| compound | space group | method | highest polar longitudinal frequency [cm-1] |
|---|---|---|---|
| AgCuGa$_2$O$_4$ | P-6m2 | DFT-r2SCAN | 758 |